Simulation summary

r2SCAN-D4/SMD//B3LYP-D4 run on aqueous cleavage of the Si-O bond of Si(OH)2-O in the ring Si(OH)2O(SiH2O)3 (a cluster model of SiO2) by water, in neat water with 3 additional explicit waters, associative route (remark: this method missed its lab check; the change with temperature is unreliable) finished: base-10 logarithm of the per-bond Eyring rate (s⁻¹) in neat water at 80 °C = 0.0, base-10 logarithm of the per-bond Eyring rate (s⁻¹) in neat water at 160 °C = 0.5